Simulation summary

When B at the (530)[001] Σ17 symmetric tilt GB in bcc W (one solute per 0.88 nm² of boundary area) is calculated with RPBE (remark: the same calculation in r2SCAN missed its lab check), the segregation energy from an interstitial site in bulk W (negative if bound) (most stable site) is -3.60 eV.